We ran HSE06 ΔSCF on r2SCAN+rVV10 geometries on a Ta atom (in H7N3Ta; bonded to 3 N, and to 2 N of the surface) of the adsorbed product of the step N-H* + N-Ta(NH2)4* → (N)2Ta(NH2)3* + NH3 (earlier: TaCl5 binds at N-H and loses Cl as HCl, then NH3 replaces the grafted group's Cl with NH2, releasing HCl (four times)) on AlN(101̄0) slab with each top Al terminated by a single NH₂ and each top N by a single H (adsorbed at a surface density of 1.08 × 10¹⁴ per cm²) (remark: not checked against measurements; one NH2 had gained or lost an atom beforehand, which the equation doesn't show; the product may have lower forms; less sure for a transition metal in a compound) and found that its Ta 4f7/2 XPS peak shift in binding energy, referenced to Ta with 5 bonded Cl neighbours in TaCl₅ vapour is -5.57 eV.